Computed values

harmonic transition-state theory on RPBE//rev-vdW-DF2 gives the Rh(111) surface step HCOOH(a) → HCOO(a) + H(a) (1.9 MeCp/nm² preadsorbed) (supercell area of 1.57 nm²) (remark: any barrier to entering the layer is left out) a common logarithm of the reaction probability per surface collision from the gas phase at 300 °C, layer blocking not included of -6.3. ωB97X-D3(BJ) gives the gas-phase ligand exchange PtH2F4 + BH3 → PtH3F3 + BH2F (remark: a species has a lower, rearranged form) a ΔS<sub>r</sub>(T = 298 K, P = 1 bar) of 26.7 J/(mol K) and a ΔZPVE from reactants to products of 0.5 kJ/mol. r2SCAN+rVV10//rev-vdW-DF2 predicts that the surface step chd* → cyclo[CH<sub>2</sub>CHCHCHCHCH]* + H* on the Ru(0001) surface carrying 4.9 preadsorbed C<sub>2</sub>H<sub>5</sub> per nm² (1.02 nm² cell, chd: 1,3-cyclohexadiene) (remark: the same calculation in rev-vdW-DF2 missed its lab check on clean surfaces' barriers; the layer has a lower arrangement that the search missed; the layer rearranges into a higher form than its reference, and a lower one may exist; the search may have missed a lower arrangement of the layer; any barrier to entering the layer is left out) has a transition-state energy referenced to the vapour-phase reactant of -0.87 eV. r2SCAN+rVV10 gives one Zr atom on unsupported monolayer hexagonal BN containing a Stone-Wales defect (saddle-point geometry for through-sheet diffusion) (remark: the atom heals the defect) a height relative to the layer mid-plane (negative below) of 1.68 angstrom, a Bader charge on the Zr atom of 1.19 e, a local magnetic moment on the Zr atom from Hirshfeld partitioning of 0.14 μ_B, a net spin moment of 0.0 μ_B, a closest Zr–N distance of 2.21 angstrom and a closest Zr–B distance of 2.23 angstrom. r2SCAN on HSE06 geometries predicts that a Ni-on-Si substitution in sinoite (disilicon dinitride oxide) (charge -1, spin 3/2, about C1 symmetry, nucleus: Ni with 1 O at 1.78 Å and 3 N at 1.87 to 1.88 Å, part of the defect and with the most spin) (remark: not checked against measurements) has a NQCC of ⁶¹Ni of 18.7 MHz. PBEsol ΔSCF on r2SCAN+rVV10 geometries gives a C atom (bonded to N and 5 Ta of the surface) of reacted CF (split into C (on N and Ta) and F (on Ta)) on adsorbate-free cubic-phase TaN(100) with structural distortion (adsorbed at a surface density of 0.65 × 10¹⁴ per cm²) (remark: not checked against measurements; the thin slab distorts; the surface is metastable, as it has a lower form; the slab is probably too thin, so it may be 0.4 eV off; other products may be lower) a C 1s BE shift from C with 4 bonded H neighbors in CH<sub>4</sub> vapor (WF of the adsorbate-free surface added) of -2.96 eV. HSE06 hybrid DFT predicts that V_N near the HfO<sub>2</sub>/GaN(0001) interface (in GaN, 1.5 Å from interface 1 (GaN (0001), Ga face, against HfO<sub>2</sub>), 4 Ga neighbours) (remark: one site in one model) has a total spin magnetic moment (q = -2) of 1 μ_B, a d<sub>min</sub>(Ga–Ga) across the vacancy, q = -2 of 2.75 angstrom and a Hirshfeld spin population of the most spin-polarized atom, Ga, charge state -2 of 0.27 μ_B. r2SCAN+rVV10 gives a shorted capacitor of tetragonal (P4mm) BaTiO3 (001) on SrO-ended SrRuO3(001) and under Pt(001) (17 cation planes thick, ending in TiO2, cubic perovskite SrRuO3 and fcc Pt strained to fit the film, abrupt single-domain model, polarized away from the top interface) (remark: not checked against measurements) an out-of-plane strain ε<sub>33</sub> at the film's midplane (reference: bulk at the same in-plane lattice) of -0.1 % and a bulk value of the average out-of-plane cation–anion polar shift of 0.14 angstrom. rev-vdW-DF2 predicts that the band of the Ge-H stretch of GeH bonded to three Ge (one mode per cell) at the reacting site after the step AsH3(g) → AsH2* + H* (at the two atoms of one dimer (bare Ge and bare Ge)) on pristine Ge(001)(2×1) (2.6 nm² surface cell) (remark: the product may have lower forms) has an average bond length for the stretching mode of 1.559 angstrom. r2SCAN on r2SCAN+rVV10 geometries predicts that a C atom (in C6H17HfN2O; bonded to 3 H and N; one of 2 alike) of the adsorbed product of the step O-Hf(NEtMe)3* + H2O → O-Hf(NEtMe)2(OH)* + HNEtMe (earlier: Hf(NEtMe)4 binds at O-H and loses NEtMe as HNEtMe) on amorphous HfO<sub>2</sub> with 6.7 OH groups/nm² (adsorbed at a surface density of 0.84 × 10¹⁴ per cm²) (remark: one small patch, and a learned potential made the glass; the product may have lower forms) has a Q<sub>Bader</sub> of C (ground state) of 0.40 e, a Bader charge of C with the core hole (hole charge included) of -0.78 e, a change in adsorbate Bader electron population from the ground state to the core-hole state (overestimates electron transfer) of 0.12 and a spread of initial-state C 1s binding-energy shifts over like sites (maximum minus minimum) of 0.06 eV. DFT (PBEsol) predicts that vacancy-compensated Tm-doped Pca2₁ Hf<sub>0.5</sub>Zr<sub>0.5</sub>O<sub>2</sub>, Tm on 12.5% of cation sites and vacancies on 3.12% of O sites (no applied stress, random alloy modelled by one Hf<sub>14</sub>Zr<sub>14</sub>Tm<sub>4</sub>O<sub>62</sub> SQS, single-domain, axis convention: 1 the longest axis, 3 parallel to P on the fluorite-referenced branch) (remark: not checked against measurements; functionals disagree widely) has a piezoelectric charge constant d33 of -1.2 pm/V and a substrate-clamped piezoelectric response d33,f along c of -1.41 pm/V. rev-vdW-DF2 gives CH2CH2OH adsorbed on Mo(110) precovered with 10.7 CO per nm² (1.12 nm² cell) a closest C(ads)–Mo(surf) contact of 2.34 angstrom, a closest H(ads)–Mo(surf) contact of 2.15 angstrom, a closest O(ads)–Mo(surf) contact of 2.25 angstrom, a d<sub>max</sub>(C-H) within the adsorbate of 1.12 angstrom, an adsorbate C–C bond length of 1.50 angstrom and an intramolecular C–O bond length of the adsorbed species of 1.49 angstrom.